Computed values

At the transition-state theory on r2SCAN+rVV10 level, the reaction C2H5S* → C2H4 + SH* at a full inhibitor layer of diethyl disulfide (bound by Et2S2 → 2 C2H5S*; 2.8 per nm²) on bare TiN(100) (1.78 nm² cell) (remark: this method missed its lab check on layers' densities and losses; a lower path may exist; with estimated vibrations) shows a Arrhenius activation energy of the forward reaction (250 °C) of 1.96 eV, a log10 of the prefactor of the forward reaction in s⁻¹ (250 °C) of 14.4, a log10 of the rate constant of the forward reaction in s⁻¹ (250 °C) of -4.5 and a log10 of the reverse rate constant in s⁻¹ (250 °C) of 3.7.
According to HSE06-D3(BJ)//r2SCAN+rVV10, the reaction O-H* + HfCl4 → O-HfCl3* + HCl at a full inhibitor layer of p-toluidine (bound by toluidine + OH* → C7H8N* + H2O; 4.2 per nm²) on amorphous HfO2 with 6.7 OH/nm² (in-plane cell area 1.19 nm²) (remark: not checked against measurements; one patch of a glass that a learned potential made; other bonds change too) has a reaction energy (from the separated reactants to the adsorbed products) of -0.02 eV and a reaction energy (from the separated reactants to the separated products) of 0.39 eV.
At the transition-state theory on rev-vdW-DF2//r2SCAN+rVV10 level, dimethylbis(methylcyclopentadienyl)hafnium adsorbed on a full inhibitor layer of acetylacetone (enol) (bound by Hacac → C5H7O2* + ½ H2; 2.7 per nm²), less one molecule per cell, on bare W(110) (1.48 nm² cell, gas at 10 Pa) (remark: not checked against measurements; with estimated vibrations) shows a log10 of the equilibrium fractional coverage by the intact molecule, ignoring reactions (250 °C) of -1.3.
According to rev-vdW-DF2//r2SCAN+rVV10, the reaction Ru(PhEt)(Et-chd) → Ru(PhEt)* + Et-chd* (Ru(PhEt)(Et-chd) = (1-ethyl-1,4-cyclohexadiene)(ethylbenzene)ruthenium) at a full inhibitor layer of acetylacetone (enol) (bound by Hacac → C5H7O2* + ½ H2; 2.7 per nm²) on clean (111) surface of copper (in-plane cell area 1.48 nm²) (remark: not checked against measurements; the inhibitors move aside, over an unknown barrier) has a reaction energy (from the separated reactants to the adsorbed products) of -0.32 eV.
According to optB88-vdW//r2SCAN+rVV10, the reaction Ru(EtCp)2 → C14H17Ru* + H* (by C-H scission; Ru(EtCp)2 = bis(ethylcyclopentadienyl)ruthenium) at a full inhibitor layer of (3-aminopropyl)triethoxysilane (bound by APTES → SiC9H22NO3* + ½ H2; 1.3 per nm²) on bare Ru(0001) (1.57 nm² cell) (remark: not checked against measurements; the inhibitors move aside, over an unknown barrier) has a transition-state energy (relative to the separated reactants) of -0.14 eV, an activation barrier (from the adsorbed state) of 1.03 eV, a shift of the transition-state energy by the inhibitor (inhibited less uninhibited surface, each at its best site) of 1.53 eV and a reaction energy (from the separated reactants to the adsorbed products) of -1.06 eV.
At the transition-state theory on ωB97M-V//r2SCAN+rVV10 level, the reaction O-H* + Ru(EtCp)2 → O-Ru(EtCp)* + EtCpH (Ru(EtCp)2 = bis(ethylcyclopentadienyl)ruthenium) at a full inhibitor layer of 1,3-diisopropylimidazol-2-ylidene (bound by IiPr + H* → C9H17N2*; 0.7 per nm²) on amorphous SiO2 with 4.1 OH/nm² (at a gas pressure of 10 Pa, in a 1.45 nm² simulation cell) (remark: not checked against measurements; one patch of a glass that a learned potential made; the slab has a lower form; with estimated vibrations) shows a log10 of the rate constant of desorption of the gaseous product in s⁻¹ (250 °C) of 2.7.
At the r2SCAN+rVV10 level, the reaction [C4H9O3P]H* + HfCl4 → [C4H9O3P]HfCl3* + HCl at a full inhibitor layer of butylphosphonic acid (bound by BuPO3H2 + OH* → PC4H10O3* + H2O; 1.4 per nm²), less one molecule per cell, on amorphous WO3 with 4.1 OH per nm² (a model of tungsten's native oxide) (1.46 nm² cell) (remark: not checked against measurements; one patch of a glass that a learned potential made) shows a transition-state energy (relative to the separated reactants) of -0.82 eV, an activation barrier (from the adsorbed state) of 0.34 eV, a reaction energy (from the separated reactants to the adsorbed products) of -0.98 eV and a reaction energy (from the separated reactants to the separated products) of -0.60 eV.
At the transition-state theory on optB88-vdW//r2SCAN+rVV10 level, the reaction C2H5* → C2H4 + H* at a full inhibitor layer of iodoethane (bound by EtI → C2H5* + I*; 2.6 per nm²) on bare Mo(110) (1.54 nm² cell) (remark: r2SCAN+rVV10 missed its lab check on layers' densities and losses) shows a Arrhenius activation energy of the forward reaction (250 °C) of 0.24 eV, a log10 of the rate constant of the forward reaction in s⁻¹ (250 °C) of 10.9, a log10 of the reverse rate constant in s⁻¹ (250 °C) of 10.6, a Arrhenius activation energy of desorption of the gaseous product (250 °C) of 0.96 eV and a log10 of the rate constant of desorption of the gaseous product in s⁻¹ (250 °C) of 8.1.